Simulation summary

| Crystal | Symmetry | Functional | Result |
|---|---|---|---|
| calcium nickel nitride | #131 | r2SCAN | D_calc 4.28 g/cc; E_coh per atom 4.60 eV atom⁻¹ |
| ordered In1.5Al0.5O3 | #206 | HSE06 | calculated smallest direct band-gap energy Eg,dir 3.28 eV; bandgap calculated with spin–orbit coupling (SOC) 3.14 eV |
| Tb32ZnPo31 | Pm-3m | r2SCAN+rVV10 | enthalpy of formation -1.16 eV atom⁻¹ |
| ZnPdF6 | R-3 | r2SCAN | enthalpy of formation -1.91 eV atom⁻¹ |